Simulation summary

formula	space group	method	result
NiP₃O₉	P1̄, triclinic	r2SCAN+U	electron effective mass along an axis tilted 2 degrees from [011̄] 30 m0
YbBr₂ (ytterbium(II) bromide)	Pnnm, orthorhombic	r2SCAN+rVV10	electron m* (∥ c) 0.32 m0; electron m* (∥ b) 0.51 m0; electron effective mass me* along the a direction 0.55 m0
Rb₂SiF₆ (rubidium hexafluorosilicate)	P6₃mc, hexagonal	r²SCAN	electron effective mass in the ab plane 0.53 m0; electron m* (∥ c) 0.51 m0
CaSr₂BaS₄	P2/m, monoclinic	r2SCAN+rVV10	electron m* (∥ b) 0.44 m0; [101]-direction electron mass 0.44 m0; [101̄]-direction electron mass 0.47 m0
Tl2BaP4O12	I-4	r²SCAN	electron effective mass in the ab plane 3.4 m0; electron m* (∥ c) 0.84 m0
SrCaFe2As2F2	P4mm	r²SCAN	electron effective mass in the ab plane 1.6 m0; electron m* (∥ c) 26 m0
Co₂Nd₅O₁₂	P1, triclinic	r2SCAN+U	electron effective mass me* (13° off the b-axis) 20 m0
SmTlK₂I₆	R3, rhombohedral	r2SCAN+rVV10	electron effective mass in the ab plane 1.2 m0; electron m* (∥ c) 1.1 m0
GeSbTe₃	R3̄, rhombohedral	r2SCAN+rVV10	electron effective mass in the ab plane 0.10 m0; electron m* (∥ c) 0.24 m0
Ra2PbSe3	Immm	r2SCAN+rVV10	electron m* (∥ b) 0.095 m0; electron effective mass me* along the a direction 1.6 m0
Ag₂KRb₃Sb₂	Pm, monoclinic	r2SCAN+rVV10	electron m* (∥ b) 0.23 m0; electron effective mass along an axis tilted 6 degrees from [101̄] 0.66 m0; electron effective mass along an axis tilted 4 degrees from [101] 0.91 m0
InNiNaCl₆	P3̄1c, trigonal	r2SCAN+U	electron effective mass in the ab plane 29 m0; electron m* (∥ c) 41 m0